Calculated properties

rhombohedral Cl3Cr was studied in r2SCAN (remark: doubtful), where its m_e* equals 2.69 m0.

BiSbSe3 (#31) was studied in rVV10, where its m_e* equals 0.39 m0.

F6SrTi (#225) was studied in r2SCAN (remark: doubtful), where its m_e* equals 5.64 m0.

Within optB88-vdW, a two-dimensional (2D) nanosheet of ClRhTe (#12) (3 layers) is found to have a m_e* of 0.56 m0.

CdSSeTeZn2 (#24) was studied in r2SCAN, where its m_e* equals 0.10 m0.

AlGaS3 (#9) was studied in r2SCAN (remark: doubtful), where its m_e* equals 0.38 m0.

ordered Ba0.75Sr0.25O (#65) was studied in MN12-SX (remark: doubtful), where its m_e* equals 0.53 m0.

Within rVV10, AlInS3 (#36) is found to have a m_e* of 0.24 m0.

AgAl2CuTe4 (#121) was studied in HSE06, where its m_e* equals 0.15 m0.

Within sX-LDA, C3Si2Ti (#156) (remark: doubtful) is found to have a m_e* of 0.77 m0.

Within LDA, GaHPRb (#156) is found to have a m_e* of 0.13 m0.

InTiF5 (Imm2) was studied in r2SCAN (remark: doubtful), where its m_e* equals 3.26 m0.

Na2PtS2 (#71) was studied in r2SCAN (remark: doubtful), where its m_e* equals 0.42 m0.

CrMg6N8W (#8) was studied in r2SCAN, where its m_e* equals 2.17 m0.

Within optB88-vdW, a sheet of W3Mo2S7Se3 (Cm) (2 layers) is found to have a m_e* of 0.47 m0.

CsRbK2Pd2Te4 (C2) was studied in PBEsol (remark: doubtful), where its m_e* equals 0.44 m0.